## Y3Si (P42/n)
r2SCAN results
highest magnetic moment on any atom: 0.21 μB
magnetization: 0.00 T
unsigned degree of spin polarisation at E_F: 0.00 %
energy advantage of parallel spin alignment over the best alternative arrangement: -14 meV per magnetic atom

## tetragonal Co₃Ni₄ZnGa₄ (#123), neutral vacant Co site
r2SCAN results
M_tot(with vacancy) − M_tot(pristine): -1.85 μB

## La16Ni7CrO24F16 (P-1)
r2SCAN+U results
volumetric mass density: 6.47 g/cc
formation energy with respect to competing phases: 119 meV/atom

## trigonal HgHfSe₂ (#164)
r2SCAN+rVV10 results
volumetric mass density: 8.07 g/cc
formation energy with respect to competing phases: 60 meV/atom
atomisation energy per atom: 4.31 eV/atom

## orthorhombic Ti₂O₃ (#71), (001) slab
r2SCAN results
γ_surf: 1.27 J/m²

## CrB-type YCo
r2SCAN results
G-modulus: 31 GPa
E: 80 GPa

## orthorhombic TiW₈Si (#65)
r2SCAN results
formation energy: 0.01 eV/atom

## KZr2Se4 (Cmcm)
r2SCAN+rVV10 results
volumetric mass density: 5.14 g/cc
formation energy with respect to competing phases: 78 meV/atom
atomisation energy per atom: 4.94 eV/atom
electronic density of states at the Fermi level N(E_F): 0.33 per eV per atom

## tetragonal Ti₅TcO₁₂ (#113)
r2SCAN results
G-modulus: 112 GPa
E: 290 GPa

## orthorhombic Fe₆AlB₆ (#65)
r2SCAN results
volumetric mass density: 6.45 g/cc
formation energy with respect to competing phases: 6 meV/atom
atomisation energy per atom: 5.57 eV/atom
electronic density of states at the Fermi level N(E_F): 0.36 per eV per atom

## orthorhombic TiGe₂O₆ (#60)
HSE06 results
calculated E_g (direct): 4.31 eV
calculated band gap in the presence of spin-orbit coupling: 4.23 eV
volumetric mass density: 5.65 g/cc
formation energy with respect to competing phases: 59 meV/atom

## CdAlSbS (R3m), (11-20) surface
r2SCAN+rVV10 results
VBM depth below vacuum: 5.28 eV

## ordered inverse spinel Mg₂VO₄ (#91)
HSE06 results
calculated E_g (direct): 2.90 eV

## tetragonal TaMoS (#129)
r2SCAN+rVV10 results
calculated band gap E_g: 0.00 eV

## tetragonal TiPt₂Zn (#139), (112) slab
r2SCAN results
work function φ: 4.52 eV

## monoclinic MnTa₁₅O₄₁ (#5)
r2SCAN results
remark: the magnetic order is undecided
magnetization M: 0.00 μB per atom

## monoclinic ordered Bi₂Te₀.₅S₂.₅ (#10)
r2SCAN+rVV10 results
volumetric mass density: 6.77 g/cc
formation energy with respect to competing phases: 83 meV/atom
atomisation energy per atom: 3.15 eV/atom

## tetragonal Li₂BeSiSe₄ (#82)
r2SCAN results
interband spacing to the next-higher band at the electron band edge: 0.59 eV
closest approach in energy of the top valence band to the next lower band around the VBM: 0.23 eV
smallest principal effective mass of holes: 0.54 m_0
hole effective mass in the heaviest direction: 0.89 m_0
abs(E_v↑ − E_v↓): 0.00 eV
energy separation to the next band at the valence band maximum: 0.29 eV

## cubic MgS₂ (#205)
evGW0 from r2SCAN results
E_g^dir (evGW₀): 4.86 eV

## CaHf2ZrN4 (P21/m), metal: Ca
r2SCAN results
lower limit of the electrochemical stability window vs. Ca: 0.00 V
theoretical Ca capacity of the first reduction plateau: 0 mAh/g
anodic limit vs. Ca: 0.98 V
Ca capacity of the first oxidation step: 49 mAh/g

## monoclinic MnC₂H₃PO₆·2H₂O (#14)
r2SCAN+U+rVV10 results
volumetric mass density: 2.47 g/cc
formation energy with respect to competing phases: 94 meV/atom

## Ra3MgAu5 (Pmmn)
r2SCAN results
volume per atom: 30.5 Å³/atom

## tetragonal Ba₇Hf₄Nb₂O₁₈N (#139), (001) slab
r2SCAN results
work function φ: 1.14 eV

## monoclinic AuAl₁₅Ti₈O₄₀ (#6), (101̄) slab
r2SCAN results
γ_surf: 0.90 J/m²